First-principles data

compound, symmetry, system, functional, remark, result, experimental value
MgZr3Pt2PdIn2, Amm2, "(010) surface, 13.1 Å film", DFT (PBEsol), -, surface energy 1.83 J/m2, -
Ti3VC2P2, P3m1, "neutral V-on-Ti antisite (site 3 of 3), 32-atom cell, from the pure elements", DFT (PBEsol), -, formation energy 0.58 eV, -
zirconium germanide Zr₂Ge, -, "(100)-cut slab, thickness ≈ 10 Å, Ti substituted for the outermost Zr", HISS, doubtful, work function 3.78 eV, -
hafnium cobalt germanide HfCoGe, Pnma, "(001) surface, film thickness 10.7 Å", HISS, -, calculated band gap 0.00 eV, -
Zr3Cu4Al2, C2/m, "(110) surface, 7.6 Å film", DFT (PBEsol), -, work function 4.28 eV, -
gallium telluride Ga₂Te₅, Cmc2₁, -, HSE06+D3, -, lattice constant a 4.151 Å; lattice constant b 16.16 Å; lattice constant c 13.62 Å; density 5.653 g/cm³; mean distance to the nearest neighbour 2.659 Å; mean spacing of the layers 6.808 Å, "Ga2Te5 (tetragonal, I4/m): density 5.85 g/cm³ (single crystal, directly measured density)"
yttrium copper manganese germanide YCuMnGe₂, I-4m2, -, DFT (PBEsol), -, density of states within about 0.4 eV of the Fermi level 0.547 states/eV per atom; spin polarisation near the Fermi level -20.17 %; largest spin moment on one atom 2.891 μB, -
As1 Br6 Fr2 Na1, Fm-3m, -, hybrid DFT (HSE06), -, calculated widest gap near the Fermi level 3.298 eV; calculated gap between filled and empty levels 3.298 eV, -
Mg₇In₂Ga₂ intermetallic, C2/m, -, PET-OMat-S (machine-learned potential), -, formation energy -0.07 eV/atom, -
La4Au6CuAgAl8, I-42m, -, hybrid DFT (HSE06), -, density of states within about 0.4 eV of the Fermi level 0.416 states/eV per atom; energy of mixing from La2Au3AgAl4 and La2Au3CuAl4 in the P-4m2 structure -2.737 meV/atom, -
NbRu₆Al₅ intermetallic, Immm, "(001) surface, film thickness 6.4 Å", DFT (PBEsol), -, density of states within about 0.2 eV of the Fermi level 0.856 states/eV per atom, -
Al2 In5 Sb6 Si1, P1, small pair separation, DFT (PBEsol), -, interaction energy of the pair (negative for attraction) 0.163 eV, -
ruthenium gallium oxide RuGaO₄, -, "(001)-cut slab, film thickness ca. 8 Å, Miller indices {101} referred to the underlying tetragonal lattice", v2-sregTM, -, calculated band gap 0.00 eV, -
RhPt₂Ga₂ intermetallic, P-3m1, -, r2SCAN+SOC, -, density of states within about 0.2 eV of the Fermi level 0.211 states/eV per atom, -
AgAuSn intermetallic, F-43m, "neutral gold-on-tin antisite, 24-atom simulation cell", DFT (r2SCAN), -, density of states within about 0.4 eV of the Fermi level 0.363 states/eV per atom, -
V₂MoMn intermetallic, Fm-3m, -, hybrid DFT (HSE06), -, density of states within about 0.2 eV of the Fermi level 0.578 states/eV per atom; mean Fermi velocity 5.493 10⁵ m/s, -
Ti₄Nb₄Rh intermetallic, I4/mmm, -, PET-MAD-S 1.6 (machine-learned potential), -, formation energy -0.22 eV/atom, -
Ti₂CrIr intermetallic, P4/mmm, "silver at the iridium position, site fraction 1/8", DFT (r2SCAN), "doubtful: the cells may be in different spin or electronic states, so their differences needn't come from the stated change", density of states within about 0.4 eV of the Fermi level 0.680 states/eV per atom; net spin moment of the cell 6.469 μB, -
As1 Li2 P1 Sr2, Pmc2₁, -, DFT (PBEsol), doubtful, mean electronic relative permittivity 8.786; long-wavelength refractive index (mean over directions) 2.964, -
Ti₃Ru intermetallic, P4/mmm, "magnesium at the titanium position (14-fold site), site fraction 1/24", hybrid DFT (HSE06), -, substitution energy 0.49 eV, -
Rh3Sn, Pm-3m, "In substituting for Sn, 1 in 8", hybrid DFT (HSE06), -, substitution energy 0.57 eV, -
barium ruthenium aluminum oxide Ba₂RuAlO₆, R-3m, "neutral ruthenium-on-aluminum antisite (site 1 of 2), 40-atom simulation cell", DFT (PBEsol), "not the ground state; doubtful: the moment doesn't fit the electron count, so bands are partly filled on this k-mesh", calculated gap between filled and empty levels 0.000 eV, -
Al3 As1 Ga1 P3(11-20) surface, P3m1, film thickness 9.7 Å, DFT-LDA, -, calculated smallest direct gap 1.730 eV, -
Mo₂Ir₅Pt intermetallic, Amm2, -, OFR2, -, formation energy -0.30 eV/atom, -